Simulation summary

When the (100) surface of Mg2Rh2Al (space group P4/mbm) (12.6 Å film) is calculated with DFT-LDA (remark: doubtful: it includes the strain energy of another functional's geometry), the surface energy γ is 2.06 J m-2.

We ran r2SCAN+rVV10 on the (010) Ag$_2$CdS$_3$SeSi surface (space group Cm) (film thickness 15.7 Å) and found that its surface energy γ is 0.56 J m-2.

We ran r²SCAN on the (11$\bar{2}$0) F$_6$Mg$_2$Sr surface (space group P$\bar{3}$1m) (film thickness 5.2 Å) (remark: doubtful: it includes the strain energy of another functional's geometry) and found that its surface energy γ is 0.70 J m-2.

When the (11-20) surface of RuCo3Ni3 (space group R3m) (5.0 Å film) is calculated with r²SCAN, the surface energy γ is 2.46 J m-2.

When the (010) Ca$_2$GeIn$_2$Sr surface (space group Cmcm) (film thickness 11.7 Å) is calculated with GGA-PBEsol, the surface energy γ is 0.45 J m-2.

We ran AM05 on the (100) Pb$_4$Se$_5$Sn surface (space group Immm) (film thickness 6.4 Å) (remark: doubtful: it includes the strain energy of another functional's geometry) and found that its surface energy γ is 0.55 J m-2.

When the (100) Ag$_2$CaS$_4$Sn surface (space group I$\bar{4}$2m) (film thickness 12.2 Å) is calculated with MACE-MPA-0+D3(BJ) (machine-learned potential), the surface energy γ is 0.78 J m-2.

When the (100) BaSiTe$_3$ surface (space group P$\bar{1}$) (film thickness 5.6 Å) is calculated with HSE (remark: doubtful: it includes the strain energy of another functional's geometry), the surface energy γ is 0.07 J m-2.